Computed values

compound; space group; theory; mean on site force constant (Ag) [N/m]; mean on site force constant (Sc) [N/m]; mean on site force constant (C) [N/m]; mean on site force constant (O) [N/m]
AgSc(CO3)2; C2/c, No. 15; r2SCAN; 69; 214; 888; 406